First-principles data

We ran PBEsol on HSE06 geometries on the Fe-Mg pair (Fe<sub>Ga</sub>–Mg<sub>Ga</sub>) in wurtzite gallium(III) nitride in P6<sub>3</sub>mc (charge -1, spin 5/2, about Cs symmetry, nucleus: Fe with 4 N at 1.92 to 1.98 Å, part of the defect and with the most spin) (remark: transition-metal guests' couplings missed their lab check; the orbital term is left out, and may be large) and found that its isotropic hyperfine constant a of iron-57 is -11.2 MHz and its anisotropic ⁵⁷Fe hyperfine coupling constant b (A∥ = a + 2b) is -0.17 MHz.